{"formula": "ZrCl₄", "sg": "#13", "case": "P = 1.5 GPa", "xc": "PBE+D3(BJ)", "remark": "doubtful", "hole effective mass (harmonic mean over directions) [m_e]": 1.456}